First-principles data

transition-state theory on rev-vdW-DF2//r2SCAN+rVV10 predicts that the reaction O-H* + MoO2Cl2 → O-MoO2Cl* + HCl at a full inhibitor layer of pyridine (bound by pyridine → C5H4N* + H*; 2.0 per nm²), less one molecule per cell, on amorphous MoO3 with 4.1 OH/nm² (model of the native oxide on Mo) (1.46 nm² cell, gas at 10 Pa) (remark: not checked against measurements; a lower path may exist; from a constrained structure, not a true saddle; its electronic state is in doubt; one patch of a glass that a learned potential made; the constraint may raise the top; with estimated vibrations) has an Arrhenius activation energy for reaction from the adsorbed state (400 °C) of 1.09 eV and a log10[k(400 °C)/s⁻¹] for the adsorbed precursor state reacting of 5.1.
rev-vdW-DF2//r2SCAN+rVV10 predicts that the reaction O-[C6H12BO2]* + HfCl4 → O-HfCl3* + [C6H12BO2]Cl at a full inhibitor layer of pinacolborane (bound by HBpin + H* → BC6H12O2* + H2; 3.3 per nm²), less one molecule per cell, on amorphous HfO2 surface with an OH density of 6.7 nm⁻² (1.19 nm² cell) (remark: not checked against measurements; one patch of a glass that a learned potential made) has a transition-state energy referenced to the reactants at infinite separation of 0.74 eV, an activation energy from the adsorbed state of 1.26 eV, a reaction energy with the products still adsorbed, referenced to the separated reactants of 0.50 eV and an E(separated products) − E(separated reactants) of 0.92 eV.
transition-state theory on rev-vdW-DF2//r2SCAN+rVV10 predicts that Mo(CO)6 adsorbed on (101) surface of α-cristobalite SiO2 at a coverage of 4.9 OCH3 nm⁻² (1.63 nm² cell, gas at 10 Pa) (remark: not checked against measurements; a lower, reacted state exists) has a log10 θ_eq of the intact molecule at 250 °C, neglecting reactions of -10.2.
rev-vdW-DF2//r2SCAN+rVV10 gives HfCl4 adsorbed on Si(100)-(2×1), with one NH2 and one H on each dimer, and every NH2 on the same side of the row (1.18 nm² cell) (remark: not checked against measurements) an E_ads of the molecule (negative = bound) of -1.60 eV.
r2SCAN+rVV10 predicts that the reaction HfCp(NMe2)3 → Hf(C5H5)(NMe2)2* + NMe2* (HfCp(NMe2)3 = (cyclopentadienyl)tris(dimethylamido)hafnium) at a full inhibitor layer of benzenethiol (bound by PhSH → C6H5S* + ½ H2; 1.9 per nm²) on bare Ru(0001) surface (1.57 nm² cell) (remark: the inhibitors move aside, over an unknown barrier) has a Bader partial charge on the reacting Ru atom in the transition-state structure of 0.26 e, a Bader partial charge on the reacting Hf atom in the transition-state structure of 2.27 e and a Bader partial charge on the reacting N atom in the transition-state structure of -1.12 e.
transition-state theory on r2SCAN+rVV10 predicts that the reaction AlCl3 → AlCl2* + Cl* at a full inhibitor layer of aniline (bound by aniline → C6H6N* + ½ H2; 2.7 per nm²) on bare W(110) surface (1.48 nm² cell, gas at 10 Pa) (remark: not checked against measurements; the inhibitors move aside, over an unknown barrier; the product can fall back, so it assumes a further step that takes 1 s; with estimated vibrations) has a log10 of net reaction events per site per second at 150 °C, disregarding competing reactions of -7.0, a log10 of net reaction events per site per second at 250 °C, disregarding competing reactions of -5.6 and a log10 of net reaction events per site per second at 350 °C, disregarding competing reactions of -4.7.
rev-vdW-DF2//r2SCAN+rVV10 predicts that the reaction Ru(chd)(CO)3 → Ru(chd)(CO)2* + CO* (Ru(chd)(CO)3 = tricarbonyl(1,3-cyclohexadiene)ruthenium) at a full inhibitor layer of ethanol (bound by EtOH → C2H5O* + ½ H2; 6.7 per nm²), less one molecule per cell, on bare TiN(100) (1.78 nm² cell) (remark: not checked against measurements) has a reaction energy with the products still adsorbed, referenced to the separated reactants of 1.06 eV.
optB88-vdW//r2SCAN+rVV10 gives the reaction butanal → C4H7O* + H* (by C-H scission, with the H going to the surface's N) on clean distorted cubic-phase TaN(100) (1.54 nm² cell) (remark: not checked against measurements; its electronic state is in doubt; the ideal slab's distortion is peculiar to this cell) a reaction energy with the products still adsorbed, referenced to the separated reactants of -1.54 eV.
transition-state theory on rev-vdW-DF2//r2SCAN+rVV10 predicts that bis(ethylcyclopentadienyl)ruthenium adsorbed on a full inhibitor layer of acetylacetone (enol) (bound by Hacac + OH* → C5H7O2* + H2O; 2.5 per nm²) on disordered RuO2 layer on Ru(0001), with 3.8 OH per nm² (a model of ruthenium's native oxide) (1.57 nm² cell, gas at 10 Pa) (remark: not checked against measurements; its electronic state is in doubt; one patch of a glass that a learned potential made; with estimated vibrations) has a log10 θ_eq of the intact molecule at 250 °C, neglecting reactions of -4.2.
transition-state theory on rev-vdW-DF2//r2SCAN+rVV10 predicts that the reaction HfCl4 → HfCl4* (between the inhibitors) at a full inhibitor layer of phenylphosphonic acid (bound by PhPO3H2 → PC6H6O3* + ½ H2; 4.7 per nm²), less one molecule per cell, on bare Cu(111) surface (1.48 nm² cell, gas at 10 Pa) (remark: not checked against measurements; from a constrained structure, not a true saddle; the inhibitors move aside, over an unknown barrier; the top may be a constrained point on the way into the layer; with estimated vibrations) has an Arrhenius activation energy for reaction from the adsorbed state (250 °C) of 0.47 eV, a log10[k(250 °C)/s⁻¹] for the adsorbed precursor state reacting of 7.5, a log k_b (base 10, backward reaction, s⁻¹) at 250 °C of -4.8 and a log10 of the reaction probability at 250 °C of -5.3.
transition-state theory on r2SCAN+rVV10 gives the reaction Si(OH)(OtBu)3 → Si(OtBu)3* + OH* (Si(OH)(OtBu)3 = tris(tert-butoxy)(hydroxy)silane) at a full inhibitor layer of (dimethylamino)trimethylsilane (bound by SiMe3(NMe2) → SiC5H14N* + ½ H2; 2.0 per nm²), less one molecule per cell, on bare Mo(110) surface (1.54 nm² cell, gas at 10 Pa) (remark: not checked against measurements; from a constrained structure, not a true saddle; the product can fall back, so it assumes a further step that takes 1 s; with estimated vibrations) a log10 of net reaction events per site per second at 150 °C, disregarding competing reactions of -0.1, a log10 of net reaction events per site per second at 250 °C, disregarding competing reactions of -3.0 and a log10 of net reaction events per site per second at 350 °C, disregarding competing reactions of -5.2.
rev-vdW-DF2//r2SCAN+rVV10 gives the reaction Ru(dmbd)(CO)3 → Ru(dmbd)(CO)2* + CO (Ru(dmbd)(CO)3 = tricarbonyl(2,3-dimethylbutadiene)ruthenium) on hexagonal-phase La2O3(0001) hydroxylated to 10.0 OH groups/nm² (1.20 nm² cell) (remark: r2SCAN+rVV10 missed its lab check on barriers; a lower path may exist; the slab has a lower form; the surface has many forms, and lower ones may exist) an activation energy from the adsorbed state of 1.40 eV and a transition-state energy referenced to the reactants at infinite separation of 0.76 eV.
rev-vdW-DF2//r2SCAN+rVV10 predicts that the reaction C2H5O* + H2O → EtOH + OH* at a full inhibitor layer of ethanol (bound by EtOH + OH* → C2H5O* + H2O; 4.5 per nm²) on hydroxylated monoclinic ZrO2(-111), with 4.5 bridging OH per nm² (1.33 nm² cell) (remark: r2SCAN+rVV10 missed its lab check on layers' densities and losses) has a reaction energy with the products still adsorbed, referenced to the separated reactants of -0.29 eV.
r2SCAN+rVV10 gives the reaction Ru(PhEt)(Et-chd·H)* + H2 → Ru(Et-chd·H)(H2)* + PhEt (with further changes of bonds) on β-Si3N4(0001) with 6.0 OH and 6.0 NH per nm², carrying the product of O-H* + Ru(PhEt)(Et-chd) → O-Ru(PhEt)(Et-chd·H)* (1.50 nm² cell) (remark: not checked against measurements; other bonds change too; the slab has a lower form) an E(separated products) − E(separated reactants) of -0.15 eV.
transition-state theory on ωB97M-V//r2SCAN+rVV10 predicts that the reaction C4H10O3P* + H* → C4H10 + HO3P* at a full inhibitor layer of butylphosphonic acid (bound by BuPO3H2 + OH* → PC4H10O3* + H2O; 1.4 per nm²) on OH-terminated a-WO3 (4.1 OH/nm²) as a model for tungsten native oxide (1.46 nm² cell) (remark: r2SCAN+rVV10 missed its lab check on layers' densities and losses; a lower path may exist; one patch of a glass that a learned potential made; with estimated vibrations) has a log10(k_f/s⁻¹) at 250 °C of -14.1.
transition-state theory on r2SCAN+rVV10 predicts that the reaction [C6H5N]H* + CoCp(CO)2 → [C6H5N]Co(CO)2* + CpH (CoCp(CO)2 = dicarbonyl(cyclopentadienyl)cobalt) at a full inhibitor layer of aniline (bound by aniline → C6H6N* + ½ H2; 2.0 per nm²), less one molecule per cell, on bare Co(0001) surface (1.47 nm² cell, gas at 10 Pa) (remark: not checked against measurements; other bonds change too; with estimated vibrations) has a log10 A (s⁻¹), reaction from the adsorbed state, 250 °C of 13.1 and a log10[k(250 °C)/s⁻¹] for the adsorbed precursor state reacting of -2.8.
rev-vdW-DF2//r2SCAN+rVV10 gives the reaction RuO4 → RuO3* + O* on bare Rh(111) surface (0.99 nm² cell) (remark: r2SCAN+rVV10 missed its lab check on barriers; a higher saddle may lie on the way; a lower path may exist; its electronic state is in doubt; r2SCAN+rVV10's magnetism here may be an artefact) a transition-state energy referenced to the reactants at infinite separation of -2.75 eV.